Computed values

tetragonal LaAgSb2 (P4/nmm), ε_biax = +1.2% in the (100) plane / PET-OMAD-S (machine-learned potential) / average volume per atom: 25.8 Å^3/atom
orthorhombic Fe2CoMnNi4 (Pmmm) / SevenNet-0 (machine-learned potential) / average volume per atom: 11.3 Å^3/atom